compound & space group & system & functional & remark & quadrupole coupling eQVzz/h of ¹⁷O [MHz] & net spin on the atom (in its Voronoi cell) [electrons] \\
\hline
low quartz (silica) & - & complex formed by O-site F and a H interstitial defect, charge -1, spin 1/2, about C1 symmetry, nucleus: O with 2 Si at 1.59 to 1.68 Å, 3.62 Å from the atom with the most spin & r2SCAN on HSE06 geometries & this charge is never the stable one & -5.26 & 0.024 \\
HfO2 & Pca21 & N on O's site, charge 0, spin 1/2, on the O site with 3 Hf at a mean 2.10 Å, about C1 symmetry, nucleus: O with 3 Hf at 2.03 to 2.14 Å, 2.81 Å from the atom with the most spin & r2SCAN on HSE06 geometries & the electron may be partly the host's own & 1.83 & 0.024 \\
α-alumina & - & complex formed by a native O interstitial and a native O interstitial, charge -1, spin 1/2, about C1 symmetry, nucleus: O with 1 O at 1.40 Å and 3 Al at 1.81 to 2.24 Å, part of the defect, 2.28 Å from the atom with the most spin & r2SCAN on HSE06 geometries & this charge is never the stable one & -17.7 & 0.003 \\